First-principles data

r2SCAN run on Y3Ni3Zn2N2 (No. 166) finished: mean atomic volume = 15.7 Å³/atom
PET-OMat-S (machine-learned potential) run on MgCdZn2Te4 (No. 156) finished: mean atomic volume = 32.5 Å³/atom
PET-OMat-S+D3(BJ) (machine-learned potential) run on mercurous azide (No. 14) finished: mean atomic volume = 17.0 Å³/atom
r2SCAN run on CuRu4Ni3 (No. 10) finished: mean atomic volume = 12.3 Å³/atom